First-principles data

With r²SCAN+rVV10, we obtain for Ga2Al2BP5 in R3m, rhombohedral a volume of 18.6 Å³/atom.
With r²SCAN+rVV10, we obtain for WCo2 in Fd-3m a volume of 12.2 Å³/atom.
Calculations on AlPt2Ga in I4/mmm, tetragonal with PBEsol yield a volume of 14.5 Å³/atom.
Calculations on Mg3Ir2PdIn3 in P-62m with LDA yield a volume of 17.0 Å³/atom.